Calculated properties

We ran a collision-limit estimate on CCSD(T)//PBE0-D3(BJ) on the gas-phase reaction Ta(NEt)(OMe)3 → Ta(NEt)(OMe)2 + OMe (remark: not checked against measurements) and found that its upper-bound log10 k(p→∞) at 200 °C, with k in s⁻¹ is -33.0, its upper-bound log10 k(p→∞) at 300 °C, with k in s⁻¹ is -23.8 and its upper-bound log10 k(p→∞) at 400 °C, with k in s⁻¹ is -17.3.

When dicarbonyl(cyclopentadienyl)(ethyl)ruthenium adsorbed on methylated amorphous SiO2 (a model of SiOCH), with 2.8 Si-CH3 and 1.4 OH per nm² (1.45 nm² cell) is calculated with transition-state theory on HSE06-D3(BJ)//r²SCAN+rVV10 (remark: not checked against measurements; one patch of a glass that a learned potential made; the slab may have a lower form), the activation energy of non-dissociative desorption at 250 °C (Arrhenius) is 0.73 eV, the log10 of the rate coefficient for molecular desorption in s⁻¹ at 150 °C is 9.6, the log10 of the rate coefficient for molecular desorption in s⁻¹ at 250 °C is 11.3 and the log10 of the rate coefficient for molecular desorption in s⁻¹ at 350 °C is 12.4.